compound & symmetry & system & theory & remark & electron affinity χ [eV] & experiment \\
\hline
bismuth oxide (Bi$_{2}$O$_{3}$) & R$\bar{3}$c & (0001) surface, 6.9 Å thick layer & DFT-r2SCAN & - & 1.71 & - \\
SnSSe & - & sheet & DFT-PBEsol & doubtful & 5.38 & - \\
BiSbSeTe$_{2}$ & - & isolated sheet & HSE06@PBE & doubtful & 4.65 & - \\
TiO2 & - & (110) film, about 10 Å thick & DFT-r2SCAN & - & 6.00 & - \\
WZ GaAs & - & (11$\bar{2}$0) surface, 8.0 Å thick layer & PBE+D3 & - & 3.76 & GaAs (cubic, F-43m): electron affinity 4.07 eV \\
Mg$_{4}$I$_{5}$Br$_{3}$ & Cm & isolated sheet, 1 ML & rSCAN & - & 2.49 & - \\
SnHfO3 & R-3 & sheet, 1 layer & r2SCAN+rVV10 & - & 1.91 & - \\
GaTlSeTe & P3m1 & isolated sheet, 1 ML & r2SCAN+rVV10 & doubtful & 3.78 & - \\
lithium indium sulfide (LiInS$_{2}$) & R3m & (11$\bar{2}$0) surface, 3.8 Å thick layer & HSE06@PBE & - & 3.07 & - \\
MgSiO$_{3}$ perovskite & - & (001) surface, 9.5 Å thick layer & DFT (LDA) & - & 3.40 & - \\
Mg3Zn2O5 & C2/m & (100) surface, 17.3 Å film & DFT-r2SCAN & - & 4.99 & - \\
hafnium zirconium oxide (HfZrO$_{4}$) & - & thin film exposing the (010) face, thickness t ≈ 10 Å (ordered-cell indices), Se substitution at the outermost O sites & rev-vdW-DF2 & - & 4.76 & - \\
rock salt MgS & - & (001) surface, 10.4 Å thick layer & DFT-PBE & - & 2.60 & - \\
Ga$_{2}$SeS & - & isolated sheet & DFT-r2SCAN & doubtful & 3.77 & - \\
Sn4Se3S5 & Cm & sheet, 1 layer & DFT-HSE06 & doubtful & 5.13 & - \\
InGaAs2 & P3m1 & (11-20) surface, 4.1 Å film & DFT-PBEsol & - & 3.75 & - \\
monoclinic CrSrO$_{4}$ & - & (001) surface, 3.4 Å thick layer & DFT-PBEsol & doubtful & 4.04 & - \\
titanium tungsten oxide (TiWO$_{5}$) & Pmn2$_{1}$ & (100) surface, 9.5 Å thick layer & DFT-PBE & - & 5.34 & - \\
Al$_{2}$SeS & - & Cd dopant on an Al site ($\mathrm{Cd_{Al}}$) (next to 1 Al and 3 S) in a sheet, x_Cd = 4.17% & DFT (LDA) & doubtful & 5.62 & - \\
Al$_{5}$P$_{2}$As$_{3}$ & Imm2 & (100) surface, 7.9 Å thick layer & HSE06@PBE & - & 4.01 & - \\
orthorhombic InS & Pnnm & (001) surface, 3.9 Å thick layer & PBE+D4 & - & 4.06 & - \\
zinc blende GaSb & - & (110) surface, 17.3 Å thick layer & PBE+D3(BJ) & - & 4.01 & electron affinity 4.06 eV (single crystal, (110) face, photoelectric threshold minus gap) \\
lithium cadmium phosphide (Li$_{4}$CdP$_{2}$) & R$\bar{3}$m & (11$\bar{2}$0) surface, 10.9 Å thick layer & DFT-r2SCAN & - & 3.35 & - \\
tungsten molybdenum telluride (WMoTe$_{4}$) & C2/m & isolated sheet, 1 ML & HSE06@PBE & - & 3.26 & - \\